ScAu2In2 (Pmmn) was studied in DFT (r2SCAN), where its ρλ figure of merit along the worst transport axis equals 81.8 ×10⁻¹⁶ Ω m².